DFT results

With PBEsol+D3, we obtain for ZnMgAs2O7 [C2/m] (ordered, space group C2, 67% unlike pairs) a directional harmonic mean hole mass ⟨1/mh*⟩⁻¹ of 2.651 m_e.

Calculations on Hf2LaNaO6 [P4/mmm] with LDA (VWN) (remark: doubtful) yield a directional harmonic mean hole mass ⟨1/mh*⟩⁻¹ of 1.681 m_e.